r2SCAN run on Zr9Pt11 [I4/m] finished: magnetic moment = 0.00 μB per atom
r2SCAN run on IrMn8 [I4/mmm, No. 139], (301) facet finished: workfunction = 4.48 eV
HSE06 run on AlFeCa2PO3 [P4/nmm, No. 129] (remark: without scattering by spins) finished: lattice thermal conductivity along the a axis at 300 K from the Boltzmann transport equation with HSE06 = 8.24 W/(m K), lattice thermal conductivity along the b axis at 300 K from the Boltzmann transport equation with HSE06 = 8.24 W/(m K), HSE06 lattice thermal conductivity κ_lat in the c direction at 300 K from the phonon Boltzmann equation = 4.00 W/(m K), average isotopically pure lattice thermal conductivity at 300 K (BTE, HSE06) = 6.86 W/(m K), lattice thermal conductivity along the most conductive direction at 300 K from the Boltzmann transport equation with HSE06 = 8.24 W/(m K)
r²SCAN+rVV10, from the Fermi surface run on Ag2Cl3 [R-3c] finished: mean plasma frequency = 1.83 eV
r2SCAN run on Tl3Ca7O2 [Cmmm, No. 65] finished: spectral bandwidth of optical hyperbolicity = 0.18 eV, CIELAB chroma = 5, lightness L* = 72, color coordinate a* = 5, b* value = 1, lowest principal plasma energy = 1.58 eV
HSE06 run on AgK2P [Cmcm, No. 63] finished: theoretical E_g^dir = 1.95 eV
PBEsol run on ErNi4As2 [P42/mnm] finished: resistivity ρ at 300 K = 31.9 μΩ cm
r2SCAN run on ZrGe2 [Cmcm] finished: K_0 = 117 GPa
HSE06 run on Nb2Ca3O8 [Cmce, No. 64] (remark: with a line 72% as strong at 303 cm⁻¹) finished: ω of the strongest Raman mode in HSE06 = 865 cm-1
r²SCAN, for the best-conducting or the mean polarisation run on Au5Si2 [Cmcm, No. 63] (remark: above a zero of ε1 at 6.54 eV that is too damped to count) finished: lowest plasmon energy (best-conducting or mean polarization) = 12.49 eV
r2SCAN run on cesium aluminate (CsAlO2) [Fd-3m, No. 227] finished: magnetic moment = 0.00 μB per atom
HSEsol run on GaInCuAgTe4 [I-4, No. 82] finished: cell volume per atom = 29.5 Å³/atom
r2SCAN run on CsCl-type magnesia finished: E_form = -2.16 eV/atom; vs lab value: MgO (Fm-3m): formation enthalpy = -601.7 kJ/mol, or -3.1181 eV/atom (298.15 K, coarse-grained)
Boltzmann equation in r²SCAN run on NpHo6O12 [R-3, No. 148] finished: fraction of the phonon thermal conductivity carried by interband tunneling at 300 K (r2SCAN BTE) = 9.04 %, average phonon broadening relative to mode frequency at 300 K from the BTE with the r2SCAN functional = 1.97 %
r2SCAN run on SnHgAg2TeS3 [P1, No. 1], (010) facet finished: E_surf = 0.27 J/m2
a fit to the RPA's screening (on r²SCAN's bands) run on Al4CdAs4S [P1, No. 1] finished: screening parameter μ = 1.18 Å⁻¹
r²SCAN+rVV10 run on HgCdO2 [C2/m], (11-1) surface finished: E_surf = 0.63 J/m2
r²SCAN+rVV10 run on palladium(II) selenide (PdSe) [P4_2/m, No. 84] finished: E_form = -0.38 eV/atom
HSE06 run on NiAs2O6 [P-31m, No. 162] finished: theoretical E_g^dir = 5.00 eV
G₀W₀@r²SCAN run on Sm(OH)2Br [P21/m] (remark: 4f levels left out) finished: minimum vertical gap from one-shot GW before the excitonic correction = 6.85 eV
r²SCAN+rVV10 run on Sc2(SO4)2(SeO4) [Pc] finished: magnetic moment = 0.00 μB per atom
Boltzmann equation in r²SCAN+U, with Ba's mass set to 19 run on barium nickel fluoride (BaNiF4) [Cmc2_1, No. 36], temperature: 300, grain: 20, mass of: Ba, mass: 19.0 (remark: without scattering by spins) finished: b-axis lattice thermal conductivity κ_l at T = 300 K from Boltzmann transport theory in r2SCAN+U, with one element assigned a different mass = 1.59 W/(m K), κ_L along c at 300 K (r2SCAN+U BTE, modified mass for one element) = 2.20 W/(m K), orientation-averaged lattice thermal conductivity κ_lat with boundary scattering in 20 nm grains and a modified mass for one element (r²SCAN+U, BTE, T = 300 K) = 1.44 W/(m K)
r²SCAN+rVV10 run on SnTl4Se4 [P2_1/c, No. 14] finished: K_0 = 25 GPa
r2SCAN run on Sn2Ni2Pr [I4/mmm, No. 139], (105) facet, non-spin-polarized finished: workfunction = 3.70 eV